DFT results

We ran AM05 on a neutral Mg-on-Sc antisite (site 1 of 2) in MgSc2GeO6 (space group R3) (40-atom cell, from the pure elements) (remark: doubtful: it includes the strain energy of another functional's geometry) and found that its formation energy is 4.60 eV.
We ran PET-OMat-S (machine-learned potential) on a neutral Rh vacancy (next to 8 Pt and 4 Rh) in Rh3Pt5 (space group C2) (32-atom cell, Rh-rich) and found that its formation energy is 0.98 eV.
We ran r²SCAN on a neutral Eu-on-Zn antisite (5-fold site) in EuZn2Sn2 (space group P4/nmm) (30-atom cell, from the pure elements) and found that its formation energy is 1.33 eV.
We ran SevenNet-0 (machine-learned potential) on V_Ti^0 (10-fold site) in NiRhTi2Sb2 (space group No. 160) (24-atom cell, from the pure elements) and found that its formation energy is 1.21 eV.
We ran PBEsol on Si_Mn^0 (site 1 of 2) in AuMn4SiC2 (space group No. 187) (32-atom cell, from the pure elements) and found that its formation energy is 2.55 eV.
When Pt_S^0 in Pt3Cs2S4 (space group No. 69) (36-atom cell, from the pure elements) is calculated with HSE06, the formation energy is 2.98 eV.
When Co_i^0 in Zn2CoLa6 (space group No. 189) (27-atom cell, from the pure elements) is calculated with r²SCAN, the formation energy is 0.22 eV.
We ran PET-OMat-S+D3(BJ) (machine-learned potential) on a neutral P-on-Nb antisite (site 1 of 4) in Nb2AsP (space group P1) (24-atom cell, from the pure elements) and found that its formation energy is 3.24 eV.
We ran PET-OMAD-S (machine-learned potential) on Cd_Hg^0 (next to 3 S and 1 Te) in HgCdSTe (space group No. 160) (32-atom cell, from the pure elements) and found that its formation energy is -0.73 eV.
We ran HSE06 on Zn_Mg^0 in ZnPt2MgSr (space group No. 119) (25-atom cell, from the pure elements) (remark: doubtful: it includes the strain energy of another functional's geometry) and found that its formation energy is 0.33 eV.
We ran PBEsol on V_In^0 (site 2 of 3) in AlIn7P8 (space group No. 42) (32-atom cell, from the pure elements) (remark: doubtful) and found that its formation energy is 4.13 eV.
We ran r²SCAN+rVV10 on V_O^0 (site 2 of 2) in As2OS2 (space group No. 1) (30-atom cell, from the pure elements) and found that its formation energy is 2.78 eV.
When V_As^0 in Cu3K2RbAs2 (space group No. 166) (32-atom cell, from the pure elements) is calculated with HSE06 (remark: doubtful: it includes the strain energy of another functional's geometry), the formation energy is 3.54 eV.
We ran r²SCAN on a neutral N interstitial in Co2Pt5Ni5 (space group C2/m) (36-atom cell, from the pure elements) and found that its formation energy is 1.56 eV.
We ran LDA on P_i^0 in Ca2GeP2 (space group No. 36) (30-atom cell, from the pure elements) (remark: doubtful: it includes the strain energy of another functional's geometry) and found that its formation energy is 0.77 eV.
When V_Cu^0 (next to 4 Al, 7 Cu and 3 Ru) in Al3Cu7Ru2 (space group No. 156) (36-atom cell, from the pure elements) is calculated with r²SCAN+SOC, the formation energy is 0.45 eV.